The (111) surface of L12 PtNi3 (Pm-3m) (10.6 Å film) was studied in DFT (PBEsol), where its net magnetization equals 0.6 Bohr magnetons per atom.